Calculated properties

r²SCAN predicts that the (10-1) surface of Sr2ScNbO6 (P21/c) has a surface energy γ of 1.31 J/m2.

r2SCAN+U (on a learned potential's structures, which DFT didn't relax again where its forces were small, with any size correction from that potential's own relaxations) predicts that TiSnO4 (P-421m, tetragonal) (ion: O, by: vacancy, directions: 1) has a migration energy for vacancy-mediated O diffusion along the most favorable pathway of 1.18 eV.